Simulation summary

ScGaAl2N4 (space group P-42m) / PET-OMat-S (machine-learned potential) / softest optical mode frequency at q = 0 (negative if unstable) 201.4 1/cm
Cu1 Zn1 (space group Pmma, orthorhombic) / PBEsol / electronic DOS in a window of about ±0.2 eV centered on the Fermi energy 0.259 states/eV per atom / ⟨vF⟩ 11.63 10⁵ m/s
InScN2 (space group P3m1) / PET-OMat-S (machine-learned potential) (remark: without LO-TO splitting) / highest phonon wavenumber at q = 0 (without LO–TO splitting) 614 1/cm
Al5 C4 Si2 Ta1 (space group P3̄m1, trigonal) / PBE (remark: doubtful: it includes the strain energy of another functional's geometry) / ΔEf 0.01 eV per atom